LiSrCrF6 [P312], neutral H interstitial, 27-atom cell | LAK | net spin moment of the cell 10 μB | largest spin moment on one atom 3.668 μB
Cd3HgSe4(010) surface [Pmn21, no. 31], 14.9 Å slab | vdW-DF2 (remark: doubtful: it includes the strain energy of another functional's geometry) | surface energy 0.26 J/m²
Ge2Si3Sn [Pm, no. 6], P_Si (site 5 of 6), 1 out of 12 | HSE06 | computed gap between filled and empty levels 0.000 eV
C2CaCoFe(100) surface [I-4m2, no. 119], 8.5 Å slab | PBEsol | density of states within about 0.2 eV of the Fermi level 0.482 states/eV per atom